Simulation summary

a-SiO2 with a surface OH coverage of 4.1 per nm², HCOOH adsorbed, 1.45 nm² cell, gas at 10 Pa by transition-state theory on ωB97M-V//r2SCAN+rVV10 (remark: not checked against measurements; one patch of a glass that a learned potential made; the slab has a lower form) -> log10 of the equilibrium fractional coverage by the intact molecule, ignoring reactions (250 °C) -5.5